crystal & space group & system & method & remark & result \\
\hline
zircon (ZrSiO$_{4}$) & - & H–H defect pair ($\mathrm{H_{i}}$–$\mathrm{H_{i}}$), charge +1, spin 1/2, about C1 symmetry, nucleus: Si with 4 O at 1.60 to 1.69 Å, 3.87 Å from the atom with the most spin & DFT-HSE06 & this charge is never the stable one; the isotropic part lacks core polarization & ²⁹Si principal hyperfine coupling constant (smallest in magnitude) -7.18 MHz; ²⁹Si principal hyperfine coupling constant (intermediate in magnitude) -7.24 MHz; ²⁹Si principal hyperfine coupling constant of largest magnitude -8.68 MHz \\
gaseous SiCpCl & - & name: chloro(cyclopentadienyl)silicon & G0W0@ωB97X-D3(BJ)//ωB97X-D3(BJ) & not checked against measurements & vertical ionization energy from occupied level 11 (counted from the HOMO, degenerate levels as one) 23.0 eV; vertical ionization energy from occupied level 12 (counted from the HOMO, degenerate levels as one) 24.5 eV; vertical ionization energy from occupied level 13 (counted from the HOMO, degenerate levels as one) 27.6 eV \\
SiO$_{2}$ (nitrided) on SiC (4H polytype, polar planes) & - & Si atom (bonded to 4 O at 1.59 to 1.66 Å; 2.4 Å from the defect's centre; 3.1 Å into the amorphous SiO2 from the interface at the C face (000-1) of 4H-SiC) at an O vacancy (charge +1; spin moment 1 μB; 5.4 Å into the amorphous SiO2 from the interface at the C face (000-1) of 4H-SiC) in a stack & PBEsol ΔSCF on HSE06 geometries & atoms' shifts narrowly missed their lab check; one small model of the interface; the carrier is trapped on other atoms nearby; the frozen core made Si's shifts 12% too large in test molecules & initial-state contribution to the Si 2p core-level shift relative to the same atom without the defect 0.14 eV; ΔE$_{B}$^final(Si 2p), screening term only, vs. the same atom without the defect -0.08 eV \\
ZrO$_{2}$ in its bulk form & P21/c & etch reaction ZrO2(s) + 4 CH3OH(g) → Zr(OCH3)4(g) + 2 H2O(g) & rev-vdW-DF2//r2SCAN+rVV10 & only r2SCAN+rVV10 has a lab check's verdict & overall reaction energy, normalised to the number of atoms removed 1.43 eV \\
YF$_{3}$(010) with a single extra YF$_{3}$ formula unit & - & reaction Y* + 3 F* + 2 Sn(acac)2(g) → YF(acac)2(g) + 2 SnF(acac)(g) at the added Y atom (originally bonded to 6 F), periodic surface cell, 1.66 nm² in area & HSE06-D3(BJ)//r2SCAN+rVV10 & r2SCAN+rVV10 missed its lab check on which materials etch & overall reaction energy, normalised to the number of atoms removed 1.60 eV \\
amorphous In-Zn oxide (In:Zn = 1:5) & - & Zn atom (with a share of the trapped electrons; neighbours O at 1.98, 2.08 and 2.16 Å; nearest metal Zn at 2.58 Å; 1.58 Å from the defect) at an O vacancy with one H 2.2 Å away (charge -1; as H on metal; the missing O was bonded to 4 Zn; the metals nearest to the vacant site are Zn at 1.6 Å, Zn at 1.6 Å, Zn at 1.9 Å, Zn at 2.3 Å and Zn at 3.4 Å) & r2SCAN ΔSCF & not checked against measurements; a learned potential made the glass; it may ionize in a larger cell; metals trap two of the electrons, and in HSE06 such forms are almost never as stable as charge +1; without the cell's charged background, about 0.2 eV higher per unit of positive charge & Zn 2p core-level binding energy shift relative to the Zn average in the defect-free film 0.25 eV \\
bare rutile SnO2(110) & - & ordered monolayer of the sulfonic acid C12H26O3S (R-SO3H → RSO3* + H*, R = dodecyl, H* on a surface anion), 2.33 molecules per nm², 1 per cell & rev-vdW-DF2 & this kind of calculation missed its lab check; sensitive to the slab's thickness; such changes were mostly too negative & change in work function after coating, taken as the vacuum-level step with band bending neglected -1.22 eV \\
gallium phosphide (GaP) & - & O-for-P substitution (OP), charge state -1, Cs symmetry & RPBE at r2SCAN's lattice & - & average O–Ga bond length (2 bonds of the defect O, 64-site supercell, single k-point) 1.933 Å \\
a bilayer of WSSe (S-W-Se from the bottom) on WSSe (Se-W-S from the bottom) sliding from AbA BcB to AbA CaC stacking & - & under a vertical pressure of 1 GPa, sites lettered from the bottom, anions in capitals & DFT (LDA) & not checked against measurements & C$_{11}$ (2D, monolayer) 145.8 N/m; C$_{12}$ (2D, monolayer) 27.4 N/m \\
HfCp2(NH) adsorbed on Hf/N-terminated HfN(100) & - & - & optB88-vdW//rev-vdW-DF2 & the same calculation in rev-vdW-DF2 missed its lab check; an adsorbate's ring lies on the surface, and has nearly left its metal & E$_{form}$ using solid Hf and CH$_{4}$, NH$_{3}$ and H$_{2}$ gases as references 6.86 eV \\
N_O with added H near the a-Al$_{2}$O$_{3}$/a-InGa$_{3}$Zn$_{2}$O$_{8}$ interface & - & d$_{int}$ = 0.2 Å (in a-InGa$_{3}$Zn$_{2}$O$_{8}$, from interface #1) & DFT-r2SCAN & one site in one model; a nearby site is lower; a lower state of another sort isn't counted; includes a wider rearrangement of the stack; the passivant doesn't stay bonded at the defect; an unsure charge correction; not checked against measurements & binding energy of H relative to interstitial H at 5.5 Å into the amorphous InGa$_{3}$Zn$_{2}$O$_{8}$, positive for bound, E$_{F}$ at the a-InGa$_{3}$Zn$_{2}$O$_{8}$ midgap -0.07 eV \\
rock salt Al0.67Sc0.33N with Mg on 4.17% of the cation sites and Si on 4.17% of the cation sites & - & stress-free, one quasi-random Al28Sc16Si2Mg2N48 cell & HSE06 on r2SCAN+rVV10 geometries & this method missed its lab check & calculated VBM–CBM gap (counting any defect levels) 2.53 eV \\
2H-phase WSe$_{2}$ (P63/mmc) with 1% Br-for-Se substitution (dopant concentration 3.2×10²⁰ cm⁻³) & - & layered crystal in bulk form, neutral dopant superlattice, r2SCAN+rVV10 cell parameters of the undoped host, SOC excluded & r2SCAN on r2SCAN+rVV10 geometries & not checked against measurements & band velocity at the Fermi surface normalized to the undoped band's (corrected for the dopant array's band folding) 0.84; spectral weight retained by the unfolded band at E$_{F}$ 72 %; Br contribution to the band at the Fermi level 2.9 %; band weight on replaced host atom (undoped, at FS) 0.3 % \\
rutile titanium dioxide & - & Mg-for-Ti substitution (MgTi), total magnetization (μB): 1 for q = -1, 0 for q = -2 & DFT-HSE06 & one charge is never the lowest (negative U); depends on the cell's size; such values missed their lab check & ħΩ (charge -1, -1/-2 configuration coordinate) 28 meV; E$_{rel}$ (q = -2, from the q = -1 geometry) 1.52 eV; Huang–Rhys factor on the q = -2 potential energy surface, starting from the q = -1 structure 42; ħΩ (charge -2, -1/-2 configuration coordinate) 32 meV; PL FWHM (0 K, electron capture, initial charge -1) 0.55 eV \\
an O vacancy near the interface of amorphous SiO2 on β-Ga2O3(-201) & - & 1.2 Å into the β-Ga2O3 from interface 2, at a site bonded to 3 Ga + 1 Si & DFT-HSE06 & one site in one model & net spin magnetic moment in charge state +1 1 μB; closest Ga–Ga distance across the vacancy at charge +1 3.25 Å; largest atomic Hirshfeld spin population, on Si, charge state +1 0.52 μB \\
initially bare TiN(100), after adding 8.4 Cl per nm² & - & one impact of a neutral 25 eV Ar atom, incident along the normal, aimed at a point 0.1 Å from the highest atom, which is Cl, on a line that passes 0.10 Å from Cl 2.2 Å above the top and 0.10 Å from Ti at the top, slab at 0 K, depths below the host's highest atom, negative above it & r2SCAN molecular dynamics & one trajectory, not a mean & PE gain (t = 1.2 fs) -0.02 eV; PE gain (t = 7.1 fs) 0.07 eV; PE gain (t = 13.1 fs) 1.15 eV; PE gain (t = 19.4 fs) 7.14 eV; PE gain (t = 26.1 fs) 13.63 eV; PE gain (t = 35.5 fs) 13.48 eV \\
N_O with added H near the a-HfO$_{2}$/a-InGaZn$_{4}$O$_{7}$ interface & - & d$_{int}$ = 2.7 Å (in a-InGaZn$_{4}$O$_{7}$, from interface #1) & DFT-r2SCAN & one site in one model; includes a wider rearrangement of the stack; an unsure charge correction; its depth differs with its charge; the passivant doesn't stay bonded at the defect; not checked against measurements & H binding energy at fixed charge state q = +5 (free-atom reference, positive = bound) 3.76 eV; H binding energy at fixed charge state q = +4 (free-atom reference, positive = bound) 3.33 eV; H binding energy at fixed charge state q = +3 (free-atom reference, positive = bound) 2.41 eV \\
α-quartz silica & - & P–P defect pair (PSi–PSi), overall spin moment 1 μB when the defect charge is -1, 0 μB when it is -2, metastable arrangement when it is -2 & HISS & one charge is never the lowest (negative U); it has rearranged away from the named sites & configuration-coordinate difference ΔQ between the q = -1 and q = -2 equilibrium geometries 9.11 amu^½ Å; maximum ionic displacement between the -1 and -2 charge states 0.97 Å \\
amorphous 1:3:6 indium-gallium-zinc oxide & - & O atom (of a hydroxyl; neighbours Ga at 1.89 Å (which has 4 O), Zn at 2.10 Å (5 O), Zn at 2.21 Å (4 O); H at 0.977 Å; 0.98 Å from the defect) at interstitial H (charge +1; as a hydroxyl; nearest metals Zn at 2.3 Å, Ga at 2.5 Å, Ga at 2.6 Å, Zn at 2.7 Å and Ga at 3.1 Å) & HSE06 ΔSCF on r2SCAN geometries & a learned potential made the glass; without the cell's charged background, about 0.2 eV higher per unit of positive charge & O 1s core-level binding energy shift relative to the O average in the defect-free film 2.24 eV \\
amorphous In-Ga-Zn oxide (In:Ga:Zn = 2:1:2) & - & Zn atom (bonded to 3 O; to 4 O without the defect; 2.29 Å from the defect) at an O vacancy (charge 0; the missing O was bonded to 1 Ga and 3 Zn; nearest metals Zn at 1.2 Å, Ga at 1.9 Å, Zn at 2.3 Å, Zn at 2.6 Å and Zn at 3.6 Å) & DFT-r2SCAN & not checked against measurements; a learned potential made the glass; with the core hole its sign may differ & initial-state contribution to the Zn 1s binding energy shift from the average over Zn atoms in the defect-free film 0.59 eV; initial-state Zn 1s core-level shift (CLS) from the same atom's binding energy in the pristine structure 0.74 eV \\
amorphous In-Ga oxide (In:Ga = 2:1) & - & In atom (bonded to 7 O; 3.17 Å from the defect) at interstitial H (charge -1; as H on metal; nearest metals Ga at 1.6 Å, In at 2.1 Å, In at 2.6 Å, In at 3.2 Å and In at 3.5 Å) & DFT-r2SCAN & such values missed their lab check, which had only other elements; a learned potential made the glass; usually not the lowest form at this charge & indium-115 quadrupolar coupling C_Q -371 MHz; electric field gradient asymmetry parameter 0.41 \\
normal Si–O bond near the interface of SiO$_{2}$ on Si$_{0.5}$Ge$_{0.5}$(001) with its lattice strained to that of Si & - & 0.8 Å into the amorphous SiO2 from interface 1, total charge 0, reaction: Si-O + H2 → Si-H + H-O & r2SCAN+rVV10 & one path at one site in one model; not checked against measurements & initial-state energy relative to the isolated neutral site and gas-phase H$_{2}$ -0.12 eV; transition-state energy relative to the isolated neutral site and gas-phase H$_{2}$ 2.95 eV; energy of the reaction-path end point relative to the neutral site and H$_{2}$ at infinite separation 2.25 eV \\
Al at the Rh(111)/TiN(001) coincidence interface & - & solute coverage 1 atom per 1.00 nm², 16:11 coincidence cell, 4.3° rotation, TiN strained 2.4% and -0.8% & DFT-r2SCAN & this method missed its lab check; an idealized interface, with no sites tried inside the TiN; the host has moments that may be an artifact & Δ(2γ_int) per solute atom in the Rice-Wang model, solute on the Rh fracture surface (negative = embrittling) -0.13 eV; areal change in interface separation energy caused by the solute, solute left on the Rh surface -0.02 J/m2 \\
amorphous In-Zn oxide (In:Zn = 2:1) & - & Zn atom (bonded to 4 O; 3.84 Å from the defect) at interstitial H (charge +1; as a hydroxyl; nearest metals Zn at 2.4 Å, In at 2.5 Å, Zn at 2.5 Å, In at 2.9 Å and Zn at 3.1 Å) & DFT-r2SCAN & such values missed their lab check; a learned potential made the glass & ⁶⁷Zn quadrupole coupling constant (C_Q) 35.1 MHz; electric field gradient asymmetry parameter 0.41 \\
Ir(C2H4)2Cp adsorbed on Ir(211) precovered with 4.4 CO per nm² & - & slab area 1.82 × 10⁻¹⁴ cm² per cell & rev-vdW-DF2 & - & shortest bond from adsorbate Ir to surface Ir 2.59 Å; shortest C–Ir bond length between adsorbate and surface 2.09 Å; max. C-H bond length (adsorbate) 1.17 Å; max. Ir-C bond length (adsorbate) 2.28 Å; r$_{max}$(C–C), adsorbate-internal bonds 1.52 Å \\
hydroxylated β-Ga2O3(010), with 5.8 terminal OH and 5.8 bridging OH per nm² & - & reaction O-In(NMe2)2* + H2O → O-In(NMe2)(OH)* + HNMe2 (co-reactant's ligand exchange; following O-H* + In(NMe2)3 → O-In(NMe2)2* + HNMe2; the grafted In is bonded to one O and two OH of the surface), 1.37 nm² cell & r2SCAN+rVV10 & this method missed its lab check on barriers; a barrierless path may exist; a higher saddle may lie on the way; the saddle covers only a later part of the step & activation energy from the start of the reaction path 0.04 eV; transition-state energy relative to the separated reactants -1.24 eV \\
m-ZrO$_{2}$ (space group P21/c) with substitutional La at 6.25% and Sc at 6.25% of cation sites plus charge-compensating vacancies at 3.12% of O sites & - & zero external stress, random alloy modelled by one Zr$_{28}$La$_{2}$Sc$_{2}$O$_{62}$ SQS & HSE06 on r2SCAN+rVV10 geometries & not checked against measurements; a more distorted form of the stress-free polar phase is lower & relative energy with respect to the ferroelectric Pca2_1 phase -41.8 meV per formula unit \\
amorphous ternary oxide containing indium and zinc in a mole ratio of 1 to 2 & - & O atom (bonded to 4 Zn; 3.28 Å from the defect) at an O vacancy (charge +2; the missing O was bonded to 2 In and 2 Zn; nearest metals Zn at 2.3 Å, Zn at 2.3 Å, In at 2.7 Å, In at 3.0 Å and Zn at 3.0 Å) & DFT-r2SCAN & not checked against measurements; a learned potential made the glass; without the cell's charged background, about 0.2 eV higher per unit of positive charge; with the core hole its sign may differ & initial-state contribution to the O 1s binding energy shift from the average over O atoms in the defect-free film -0.20 eV; initial-state O 1s core-level shift (CLS) from the same atom's binding energy in the pristine structure -0.03 eV \\
monoclinic hafnia & - & C–Sc defect pair (CO–ScHf), charge 0, at a 3-fold site of O, C1 symmetry, local vibrational mode: the only one, mainly a stretch of O-C & DFT-r2SCAN & its lab check passed, but had no case like this & harmonic vibrational frequency shift on substituting ¹³C for the defect's ¹²C -26.8 1/cm; Δω$_{harm}$ (¹⁶O → ¹⁸O at an O site 1.40 Å from the defect C) -18.0 1/cm \\
a single Sn adatom at an A step (with a square microfacet) of Ti(0001) & - & - & r2SCAN+rVV10 & this method missed its lab check on metal adatoms & adsorption energy at the step foot, relative to the free atom (negative = bound) -5.097 eV \\
cubic boron arsenide & #216 & Cd-for-B substitution (CdB) & DFT-HSE06 & not converged with the cell's size; not checked against measurements & ZPL (e⁻ capture at q = 0) 1.33 eV; E$_{rel}$ (e⁻ capture at q = 0) 0.15 eV; mean phonon energy E$_{ph}$ for capture of an electron by the 0 charge state 65 meV; lower-bound estimate of the Huang–Rhys parameter S for electron trapping in charge state 0 2.3; classical activation energy for non-radiative electron capture by a centre of charge 0 2.27 eV; PL band maximum ħω_max for radiative capture of a CBM electron in charge state 0 1.18 eV \\
amorphous InGaZnO4 (cooled at 3 K/ps) & - & In atom (neighbours O at 2.14, 2.18, 2.19, 2.41 and 2.43 Å; H at 1.78 Å; nearest metal Ga at 3.20 Å; 1.78 Å from the defect) at an O vacancy holding one H (charge -1; as H on metal; the missing O was bonded to 1 In, 1 Ga and 1 Zn; nearest metals Zn at 1.7 Å, In at 2.0 Å, Ga at 2.6 Å, Ga at 3.4 Å and Ga at 3.6 Å) & HSE06 on r2SCAN geometries & such values missed their lab check, which had only other elements; a learned potential made the glass; metals trap two of the electrons, and in HSE06 such forms are almost never as stable as charge +1 & indium-115 quadrupolar coupling C_Q -371 MHz; electric field gradient asymmetry parameter 0.17 \\